First-principles data

Q: What does HSE06-D3(BJ)//r2SCAN+rVV10 with a CCSD(T) cluster correction give for the reaction BCl3(g) → BCl2* + Cl* (dissociative adsorption) at two bonded surface atoms (bare Si and bare Si) on otherwise H-saturated Si(110) (surface cell area 1.25 nm²) (remark: r2SCAN+rVV10 missed its lab check on barriers; a barrierless path may exist)?
A: The transition-state energy relative to the adsorbed state is 0.10 eV, the transition-state energy relative to the separated reactants is -0.31 eV, the barrier for the reverse reaction is 2.09 eV and the E_a,overall (largest energy increase from any state to a later one) is 0.10 eV.

Task: estimate the HSE06-D3(BJ)//r2SCAN+rVV10 result for the reaction C-H* + RuO4 → C-(RuO4·H)* on methylated amorphous SiO2 with 2.8 Si-CH3/nm² and 1.4 OH/nm² (model of SiOCH) (1.45 nm² surface unit cell) (remark: r2SCAN+rVV10 missed its lab check on barriers; a lower, reacted state exists; one patch of a glass that a learned potential made; the slab may have a lower form).
Answer: ΔE‡ (from the adsorbed state) 1.30 eV

Q: What does r2SCAN+rVV10 give for the reaction Ge2H6 → GeH3* + GeH3* on bare Ge(100) in the p(2×2) buckled-dimer reconstruction (1.28 nm² surface unit cell) (remark: this method missed its lab check on barriers; a lower path may exist)?
A: The ΔE‡ (from the adsorbed state) is 0.92 eV and the transition-state energy relative to the separated reactants is 0.30 eV.

Task: estimate the ωB97M-V//r2SCAN+rVV10 result for the reaction N-SiH3* + NH3 → N-SiH2(NH2)* + H2 (co-reactant's ligand exchange; following N-H* + SiH3(NiPr2) → N-SiH3* + HNiPr2; the grafted Si is bonded to one NH of the surface) on β-Si3N4(0001) with 6.0 NH2 and 6.0 NH per nm² (1.50 nm² cell) (remark: r2SCAN+rVV10 missed its lab check on barriers).
Answer: transition-state energy relative to the adsorbed state 1.44 eV, transition-state energy relative to the separated reactants 1.19 eV and reverse activation barrier measured from the adsorbed final state 1.74 eV

Task: estimate the RPBE//r2SCAN+rVV10 result for the etch step (*Ge)2(*GeH)Si(OH) + HCl(g) → (*Ge)2(*GeH)SiCl + H2O(g) (HCl replacing OH) on Si0.5Ge0.5(100), with OH on each dimer's Si and H on its Ge, on alternate sides of the row (at the Si that starts bonded to O at 1.66, Ge at 2.39, Ge at 2.39 and Ge at 2.46 Å, whose 1.66 Å bond breaks, 1.22 nm² cell) (remark: r2SCAN+rVV10 missed its lab check on barriers; one random arrangement of the alloy).
Answer: intrinsic activation barrier (referenced to the adsorbed reactants) 0.93 eV, transition-state energy relative to the separated reactants 0.81 eV and E(TS) − E(adsorbed products) 0.97 eV

Task: estimate the r2SCAN+rVV10 result for the reaction O-H* + Ir(acac)3 → O-Ir(acac)2* + Hacac (first ligand exchange) on hydroxylated α-Al2O3(0001), with 15.3 bridging OH per nm² (1.37 nm² cell) (remark: this method missed its lab check on barriers; a higher saddle may lie on the way; crowded by its periodic images).
Answer: transition-state energy relative to the adsorbed state 1.33 eV and reverse activation barrier measured from the adsorbed final state 0.02 eV

Q: What does r2SCAN+rVV10 give for the reaction H2O(g) → OH* + H* (dissociative adsorption; OH goes to the Si atom and H to the C atom) at an atom of a step's edge and the lower terrace's nearest (bare C and bare Si) on otherwise H-covered 4H-SiC(0001) with bilayer steps (2.62 nm² cell) (remark: this method missed its lab check on barriers; no saddle was found)?
A: The activation energy relative to the initial point of the path is 0.00 eV.

Q: What does HSE06-D3(BJ)//r2SCAN+rVV10 give for the reaction (O)2Hf(C5H5)(NMe2)* + H2O → (O)2Hf(C5H5)(OH)* + HNMe2 (co-reactant's ligand exchange; following O-H* + HfCp(NMe2)3 → O-Hf(C5H5)(NMe2)2* + HNMe2 and then O-H* + O-Hf(C5H5)(NMe2)2* → (O)2Hf(C5H5)(NMe2)* + HNMe2; the grafted Hf is bonded to three O of the surface) on hydroxylated (-111) surface of monoclinic HfO2, bearing 2.3 terminal and 2.3 bridging OH groups per square nanometre (surface cell area 1.31 nm²) (remark: r2SCAN+rVV10 missed its lab check on barriers; the barrier may be largely the molecule's release from another site)?
A: The transition-state energy relative to the adsorbed state is 0.93 eV, the transition-state energy relative to the separated reactants is -0.28 eV, the reverse activation barrier measured from the adsorbed final state is 1.52 eV and the overall kinetic barrier for reaction and desorption (largest cumulative climb between any state and a later one) is 1.27 eV.

Q: What does RPBE//r2SCAN+rVV10 give for the reaction BCl3 → BCl2* + Cl* (dissociative adsorption) on bare Rh(111) (0.99 nm² cell) (remark: r2SCAN+rVV10 missed its lab check on barriers; its electronic state is in doubt; r2SCAN+rVV10's magnetism here may be an artefact)?
A: The transition-state energy relative to the adsorbed state is 0.03 eV, the transition-state energy relative to the separated reactants is 0.02 eV and the barrier for the reverse reaction is 0.65 eV.

Task: estimate the r2SCAN+rVV10 result for the reaction O-H* + O-Hf(NEtMe)3* → (O)2Hf(NEtMe)2* + HNEtMe (later ligand exchange; following O-H* + Hf(NEtMe)4 → O-Hf(NEtMe)3* + HNEtMe; the grafted Hf is bonded to two O of the surface) on hydroxylated monoclinic ZrO2(-111), with 4.5 bridging OH per nm² (1.33 nm² cell) (remark: this method missed its lab check on barriers).
Answer: energy barrier 1.15 eV and reverse activation barrier measured from the adsorbed final state 0.28 eV

Task: estimate the optB88-vdW//r2SCAN+rVV10 result for the reaction SiH3(NSi2H6) → SiH3* + NSi2H6* on bare TiN(100) slab (1.16 nm² surface unit cell) (remark: r2SCAN+rVV10 missed its lab check on barriers; from a constrained structure, not a true saddle).
Answer: ΔE‡ (from the adsorbed state) 0.00 eV and transition-state energy relative to the separated reactants -1.60 eV

Q: What does RPBE//r2SCAN+rVV10 give for the reaction C4H10N* → C4H8 + NH2* at a full inhibitor layer of butylamine (bound by BuNH2 → C4H10N* + ½ H2; 5.9 per nm²) on bare Mo(110) (1.54 nm² cell) (remark: r2SCAN+rVV10 missed its lab check on layers' densities and losses; a lower path may exist)?
A: The energy barrier is 1.62 eV.